Computed values

Compound, Case, Functional, Remark, Result
bare (0001)-oriented rhenium surface, "ordered monolayer of the phosphonic acid C10H6F17O3P (R-PO(OH)2 → RPO3H* + ½ H2, R = 1H,1H,2H,2H-perfluorodecyl), Γ = 3.81 molecules nm⁻², 1/cell", BEEF-vdW on rev-vdW-DF2 geometries, not checked against measurements, "ΔE_rxn per molecule (vs uncoated surface + gas, negative if favourable) -2.33 eV; Φ_bare 5.24 eV"
bare (111)-oriented copper surface, "adsorbed product of the step W(CO)6 → W(CO)5* + CO*, θ = 1.14 nm⁻²", r²SCAN on r²SCAN+rVV10 geometries, the product may have lower forms, work function of the adsorbate-covered surface 5.29 eV
the aqueous cleavage of the Si-Ge bond of Si(GeH3)(SiH3)(OH)-GeH3 (a cluster model of SiGe) by water, "3 further explicit waters, in pure water, direct path with no adduct", B3LYP-D4/C-PCM, this method missed its lab check; ωB97M-V's barriers for Ge and SiGe are far above those from measured etch rates, free energy difference at 25 °C between the two points that fix the ωB97M-V barrier (upper minus lower) 99.7 kJ/mol
gaseous NbCl4(OiPr), name: tetrachloro(isopropoxo)niobium, ωB97M-V without VV10//ωB97X-D3(BJ), -, permanent electric dipole moment 4.84 D